Simulation summary

PET-OMat-S (machine-learned potential) gives CeCoSn (P4/nmm) an elastic tensor component C<sub>44</sub> of 6.98 GPa and a Poisson's ratio (Voigt–Reuss–Hill average) of 0.345.
GGA-PBEsol predicts that ScGa<sub>3</sub>O<sub>6</sub> (R-3) has an elastic tensor component C<sub>44</sub> of 60.14 GPa, an ω<sub>max</sub>(Γ) of the simulation cell of 662.3 cm⁻¹, an enthalpy of mixing ΔH<sub>mix</sub> from the R-3 end members Ga<sub>2</sub>O<sub>3</sub> and Sc<sub>2</sub>O<sub>3</sub> of 24.20 meV atom⁻¹, a Poisson's ratio (Voigt–Reuss–Hill average) of 0.289, a polycrystalline P-wave velocity of 7.232 km/s and a v<sub>t</sub> (polycrystal) of 3.939 km/s.
PET-OMat-S+D3(BJ) (machine-learned potential) gives InGaAsBi (R3m) an elastic tensor component C<sub>44</sub> of 18.94 GPa, a Poisson's ratio (Voigt–Reuss–Hill average) of 0.290, a polycrystalline P-wave velocity of 3.444 km/s, a v<sub>t</sub> (polycrystal) of 1.872 km/s and a θ<sub>D</sub> from the mean sound velocity of 199.5 K.
SevenNet-0 (machine-learned potential) gives GdYN<sub>2</sub> (P4/mmm) an elastic tensor component C<sub>44</sub> of 84.76 GPa.
PET-OMAD-S (machine-learned potential) predicts that Sn<sub>2</sub>GeSeTe<sub>2</sub> (P3m1) has an elastic tensor component C<sub>44</sub> of 29.67 GPa, a Poisson's ratio (Voigt–Reuss–Hill average) of 0.267, a polycrystalline P-wave velocity of 3.201 km/s, a v<sub>t</sub> (polycrystal) of 1.804 km/s and a θ<sub>D</sub> from the mean sound velocity of 197.3 K.
PET-OMAD-S (machine-learned potential) gives In3Ga2P2As3 (R3m) an elastic tensor component C<sub>44</sub> of 26.35 GPa, a Poisson's ratio (Voigt–Reuss–Hill average) of 0.286, a Vickers hardness H<sub>V</sub> from an empirical formula of 4.595 GPa, a polycrystalline P-wave velocity of 4.444 km/s, a v<sub>t</sub> (polycrystal) of 2.434 km/s and a θ<sub>D</sub> from the mean sound velocity of 276.6 K.
EAM (force field) predicts that Ni<sub>3</sub>Al<sub>4</sub> (R-3m) (remark: doubtful: it relaxed to a cell whose proportions differ from the given one's by over 8%) has an elastic tensor component C<sub>44</sub> of 34.35 GPa and a Poisson's ratio (Voigt–Reuss–Hill average) of 0.301.
PET-OMAD-S (machine-learned potential) predicts that In<sub>2</sub>AlAs<sub>2</sub>Sb (P3m1) has an elastic tensor component C<sub>44</sub> of 22.13 GPa, a Poisson's ratio (Voigt–Reuss–Hill average) of 0.300, a Vickers hardness H<sub>V</sub> from an empirical formula of 3.555 GPa, a polycrystalline P-wave velocity of 3.999 km/s, a v<sub>t</sub> (polycrystal) of 2.136 km/s and a θ<sub>D</sub> from the mean sound velocity of 233.0 K.
PET-OMat-S (machine-learned potential) gives YScAlN<sub>3</sub> (P3m1) an elastic tensor component C<sub>44</sub> of 109.3 GPa.
MACE-MPA-0 (machine-learned potential) predicts that ordered Mg<sub>0.5</sub>Zn<sub>0.5</sub>Se (P6<sub>3</sub>mc) has an elastic tensor component C<sub>44</sub> of 17.30 GPa, a Poisson's ratio (Voigt–Reuss–Hill average) of 0.321, a polycrystalline P-wave velocity of 4.389 km/s, a v<sub>t</sub> (polycrystal) of 2.253 km/s and a θ<sub>D</sub> from the mean sound velocity of 255.3 K.
SevenNet-0 (machine-learned potential) gives CoPtNi (P4/nmm) an elastic tensor component C<sub>44</sub> of 94.33 GPa, a Poisson's ratio (Voigt–Reuss–Hill average) of 0.391, a polycrystalline P-wave velocity of 4.899 km/s, a v<sub>t</sub> (polycrystal) of 2.069 km/s and a θ<sub>D</sub> from the mean sound velocity of 299.7 K.
SevenNet-l3i5 (machine-learned potential) predicts that ordered RbO<sub>3</sub>I<sub>0.5</sub>Br<sub>0.5</sub> (R3m) has an elastic tensor component C<sub>44</sub> of 8.99 GPa, an ω<sub>max</sub>(Γ) of the simulation cell of 761.3 cm⁻¹, an enthalpy of mixing ΔH<sub>mix</sub> from the R3m end members RbO<sub>3</sub>Br and RbO<sub>3</sub>I of 7.509 meV atom⁻¹, a Poisson's ratio (Voigt–Reuss–Hill average) of 0.269, a polycrystalline P-wave velocity of 2.752 km/s and a v<sub>t</sub> (polycrystal) of 1.546 km/s.
MACE-MPA-0 (machine-learned potential) predicts that MgZnCd<sub>4</sub>O<sub>6</sub> (P3m1) has an elastic tensor component C<sub>44</sub> of 19.10 GPa, an ω<sub>max</sub>(Γ) of the simulation cell of 541.7 cm⁻¹ and an enthalpy of mixing ΔH<sub>mix</sub> from the P3m1 end members MgZn<sub>5</sub>O<sub>6</sub> and MgCd<sub>5</sub>O<sub>6</sub> of 19.00 meV atom⁻¹.
SevenNet-0 (machine-learned potential) predicts that ordered Cd<sub>0.5</sub>Hg<sub>0.5</sub>Se<sub>0.5</sub>Te<sub>0.5</sub> (P3m1) has an elastic tensor component C<sub>44</sub> of 8.17 GPa, a Poisson's ratio (Voigt–Reuss–Hill average) of 0.396, a polycrystalline P-wave velocity of 2.735 km/s, a v<sub>t</sub> (polycrystal) of 1.135 km/s and a θ<sub>D</sub> from the mean sound velocity of 118.4 K.
SevenNet-0 (machine-learned potential) gives TaSiC<sub>2</sub> (P3m1) an elastic tensor component C<sub>44</sub> of 57.95 GPa and a Poisson's ratio (Voigt–Reuss–Hill average) of 0.346.
MACE-MPA-0 (machine-learned potential) predicts that MgCdZnO3 (P3m1) has an elastic tensor component C<sub>44</sub> of 53.62 GPa.
SevenNet-l3i5 (machine-learned potential) gives ordered Hf<sub>0.5</sub>Zr<sub>0.5</sub>N (P-6m2) an elastic tensor component C<sub>44</sub> of 118.6 GPa.
MACE-MPA-0+D3(BJ) (machine-learned potential) gives ordered SnS<sub>1.25</sub>Se<sub>0.75</sub> (P3m1) an elastic tensor component C<sub>44</sub> of 10.76 GPa and a Poisson's ratio (Voigt–Reuss–Hill average) of 0.240.
MACE-MPA-0+D3(BJ) (machine-learned potential) gives ordered In<sub>0.5</sub>Ga<sub>0.5</sub>S<sub>0.5</sub>Se<sub>0.5</sub> (P6<sub>3</sub>mc) an elastic tensor component C<sub>44</sub> of 10.38 GPa and a Poisson's ratio (Voigt–Reuss–Hill average) of 0.259.
GGA-PBEsol predicts that SnPb2Si3Ge6 (P31m) has an elastic tensor component C<sub>44</sub> of 27.85 GPa, a Poisson's ratio (Voigt–Reuss–Hill average) of 0.271, a polycrystalline P-wave velocity of 4.170 km/s, a v<sub>t</sub> (polycrystal) of 2.337 km/s and a θ<sub>D</sub> from the mean sound velocity of 262.8 K.
DFT-LDA predicts that ScGaIn<sub>2</sub>O<sub>6</sub> (R3) has an elastic tensor component C<sub>44</sub> of 72.53 GPa, an ω<sub>max</sub>(Γ) of the simulation cell of 636.1 cm⁻¹, a Poisson's ratio (Voigt–Reuss–Hill average) of 0.329, a polycrystalline P-wave velocity of 6.766 km/s, a v<sub>t</sub> (polycrystal) of 3.419 km/s and a θ<sub>D</sub> from the mean sound velocity of 508.5 K.
MACE-MPA-0 (machine-learned potential) gives ordered CdInAl<sub>0.5</sub>Ga<sub>0.5</sub>O<sub>4</sub> (R3m) an elastic tensor component C<sub>44</sub> of 29.88 GPa and an ω<sub>max</sub>(Γ) of the simulation cell of 652.0 cm⁻¹.
PET-OMAD-S (machine-learned potential) gives ZnSiN<sub>2</sub> (zinc silicon nitride) (P3m1) an elastic tensor component C<sub>44</sub> of 75.63 GPa.
PET-OMat-S (machine-learned potential) predicts that RuPd2NiGe2 (P-4m2) has an elastic tensor component C<sub>44</sub> of 26.65 GPa, a Poisson's ratio (Voigt–Reuss–Hill average) of 0.390, a polycrystalline P-wave velocity of 4.601 km/s, a v<sub>t</sub> (polycrystal) of 1.955 km/s and a θ<sub>D</sub> from the mean sound velocity of 268.5 K.